Within r²SCAN, a neutral N vacancy (V_{N}) in Cu1 N1 Sr1 (Pnma) (remark: unsure) is found to have a vacancy-induced Δμ_tot of 0.00 Bohr magnetons.

Within r²SCAN, a neutral Ir vacancy (V_{Ir}) in Ir2 La2 Si1 (C2/c) is found to have a vacancy-induced Δμ_tot of 0.00 Bohr magnetons.

A neutral Te vacancy in Ag2HgGeTe4 (I-4) was studied in r²SCAN, where its vacancy-induced Δμ_tot equals 0.00 Bohr magnetons.

Within HSE06, a neutral O vacancy (V_{O}) in Ge2 O6 Sn1 (C2/c) is found to have a vacancy-induced Δμ_tot of 0.00 Bohr magnetons.

Within r²SCAN, a neutral Y vacancy (V_{Y}) in Ag4 La1 Y5 (P4/mmm) is found to have a vacancy-induced Δμ_tot of 0.71 Bohr magnetons.

Within r²SCAN, a neutral O vacancy (V_{O}) in spinel Ni3O4 is found to have a vacancy-induced Δμ_tot of 0.00 Bohr magnetons.

A neutral N vacancy in La3CrN5 (I4/mcm) was studied in r2SCAN+rVV10, where its vacancy-induced Δμ_tot equals 0.54 Bohr magnetons.

A neutral O vacancy (Vac_{O}) in Ca1 O12 Pd3 V4 (Im-3) was studied in r²SCAN, where its vacancy-induced Δμ_tot equals 0.00 Bohr magnetons.

Within r2SCAN+rVV10, a neutral Hf vacancy (V_{Hf}) in Cu2 Hf1 Se3 (C2/m) is found to have a vacancy-induced Δμ_tot of 1.94 Bohr magnetons.

A neutral N vacancy (V_{N}) in Ba1 N2 Si1 (Cmce) was studied in r²SCAN, where its vacancy-induced Δμ_tot equals 1 Bohr magnetons.

A neutral Al vacancy (V_{Al}) in Al6 C3 N2 (R-3m) was studied in r²SCAN, where its vacancy-induced Δμ_tot equals 1.24 Bohr magnetons.

A neutral Cr vacancy (V_{Cr}) in Cr1 Ga1 O6 Y2 (P21/c) was studied in r²SCAN, where its vacancy-induced Δμ_tot equals -6 Bohr magnetons.

A neutral Y vacancy (V_{Y}) in Pt1 Si1 Y2 (Amm2) was studied in r²SCAN, where its vacancy-induced Δμ_tot equals 0.00 Bohr magnetons.

Within r²SCAN, a neutral O vacancy (V_{O}) in O2 Rb1 Sm1 (R-3m) (remark: 4f moments left out) is found to have a vacancy-induced Δμ_tot of 0.00 Bohr magnetons.

A neutral In vacancy (V_{In}) in ordered In0.5Al0.5N (Pna21) was studied in r²SCAN, where its vacancy-induced Δμ_tot equals 3 Bohr magnetons.

A neutral O vacancy (V_{O}) in ordered Ba0.25Sr0.75ZrO3 (Pm) was studied in r²SCAN, where its vacancy-induced Δμ_tot equals 0.00 Bohr magnetons.

Within r²SCAN, a neutral O vacancy (V_{O}) in O12 Ru2 Y5 (C2/m) is found to have a vacancy-induced Δμ_tot of 0.00 Bohr magnetons.

A neutral O vacancy (V_{O}) in clinopyroxene CaNiGe2O6 was studied in r2SCAN+U, where its vacancy-induced Δμ_tot equals 0.00 Bohr magnetons.

Within r²SCAN, a neutral Ga vacancy (V_{Ga}) in Ga3 Ru1 Sc1 (Pm-3m) is found to have a vacancy-induced Δμ_tot of 0.00 Bohr magnetons.